r²SCAN run on Y-Ag-Au compound Y₃Ag₂Au [#123] finished: mean net atomic charge of Y from Bader analysis = 1.64 e, mean net atomic charge of Ag from Bader analysis = -1.54 e, mean net atomic charge of Au from Bader analysis = -1.85 e
r²SCAN run on Ta₇B₄C₄ [#71] finished: mean net atomic charge of Ta from Bader analysis = 1.69 e, mean net atomic charge of B from Bader analysis = -0.96 e, mean net atomic charge of C from Bader analysis = -2.01 e
r²SCAN run on Sc2Pt4GeSi [Amm2] finished: mean net atomic charge of Sc from Bader analysis = 1.70 e, mean net atomic charge of Pt from Bader analysis = -1.14 e, mean net atomic charge of Ge from Bader analysis = 0.28 e, mean net atomic charge of Si from Bader analysis = 0.88 e
r2SCAN+U+rVV10 run on manganese molybdenum chloride (MnMo₂Cl₁₀) [#2] finished: mean net atomic charge of Mn from Bader analysis = 1.51 e, mean net atomic charge of Mo from Bader analysis = 1.91 e, mean net atomic charge of Cl from Bader analysis = -0.53 e
r2SCAN+U run on cesium copper cadmium fluoride (Cs₃CuCd₂F₉) [#12] finished: mean net atomic charge of Cs from Bader analysis = 0.92 e, mean net atomic charge of Cu from Bader analysis = 1.44 e, mean net atomic charge of Cd from Bader analysis = 1.49 e, mean net atomic charge of F from Bader analysis = -0.80 e
r²SCAN run on DyAl [Pbcm] finished: mean net atomic charge of Dy from Bader analysis = 1.18 e, mean net atomic charge of Al from Bader analysis = -1.18 e
r2SCAN+rVV10 run on Pt₂Ba₆PI₃ [#12] finished: mean net atomic charge of Ba from Bader analysis = 1.29 e, mean net atomic charge of Pt from Bader analysis = -1.67 e, mean net atomic charge of P from Bader analysis = -1.86 e, mean net atomic charge of I from Bader analysis = -0.84 e
r2SCAN+rVV10 run on strontium calcium nitride (SrCaN) [#12] finished: mean net atomic charge of Sr from Bader analysis = 1.17 e, mean net atomic charge of Ca from Bader analysis = 0.87 e, mean net atomic charge of N from Bader analysis = -2.04 e
r²SCAN run on zirconium nickel aluminum germanide (Zr₃NiAl₃Ge₂) [#189] finished: mean net atomic charge of Zr from Bader analysis = 1.37 e, mean net atomic charge of Ni from Bader analysis = -3.06 e, mean net atomic charge of Al from Bader analysis = 1.15 e, mean net atomic charge of Ge from Bader analysis = -2.25 e
r²SCAN run on K₂OHCl [#11] finished: mean net atomic charge of K from Bader analysis = 0.85 e, mean net atomic charge of O from Bader analysis = -1.34 e, mean net atomic charge of H from Bader analysis = 0.50 e, mean net atomic charge of Cl from Bader analysis = -0.85 e
r²SCAN run on Sr₅As₃O₁₂F [#176] finished: mean net atomic charge of Sr from Bader analysis = 1.68 e, mean net atomic charge of As from Bader analysis = 2.78 e, mean net atomic charge of O from Bader analysis = -1.32 e, mean net atomic charge of F from Bader analysis = -0.87 e
r²SCAN run on radium magnesium niobium oxide (Ra₃MgNb₂O₉) [#164] finished: mean net atomic charge of Ra from Bader analysis = 1.62 e, mean net atomic charge of Mg from Bader analysis = 1.77 e, mean net atomic charge of Nb from Bader analysis = 2.79 e, mean net atomic charge of O from Bader analysis = -1.36 e
r²SCAN run on La-Hf-Sn compound LaHfSn [#129] finished: mean net atomic charge of La from Bader analysis = 1.26 e, mean net atomic charge of Hf from Bader analysis = 0.64 e, mean net atomic charge of Sn from Bader analysis = -1.89 e
r2SCAN+rVV10 run on C₅H₁₁N₁₃O₇ [#2] finished: mean net atomic charge of C from Bader analysis = 1.49 e, mean net atomic charge of H from Bader analysis = 0.55 e, mean net atomic charge of O from Bader analysis = -0.67 e, mean net atomic charge of N from Bader analysis = -0.67 e
r2SCAN+rVV10 run on HgGeS₃ [#2] finished: mean net atomic charge of Hg from Bader analysis = 0.61 e, mean net atomic charge of Ge from Bader analysis = 1.42 e, mean net atomic charge of S from Bader analysis = -0.67 e
r²SCAN run on InBF4 [Pnma] finished: mean net atomic charge of In from Bader analysis = 0.99 e, mean net atomic charge of B from Bader analysis = 2.52 e, mean net atomic charge of F from Bader analysis = -0.88 e